According to r²SCAN+rVV10 on r²SCAN geometries, amorphous SiBCN with 8% H and one added Zn atom (total cell charge 0, mean over cells of the lowest-energy site) (remark: not checked against measurements; the glass is a bond-switching model; the guest binds to a flaw of the glass in some cells; the glass settled further in some cells) has a solution energy with respect to elemental bulk Zn of -1.08 eV and a solution energy relative to a free Zn atom of -2.77 eV.

At the PBEsol on r²SCAN geometries level, Rh_i in amorphous Hf2Si2O5N2 (total charge +3, E_F halfway between the band edges, sample mean over cells with the metal at each cell's lowest-energy site) (remark: not checked against measurements; a learned potential made the glass; charge or spin leaves the guest in some cells; this method may prefer other sites) shows a solution energy with respect to elemental bulk Rh of 3.59 eV and a solution energy relative to a free Rh atom of -3.08 eV.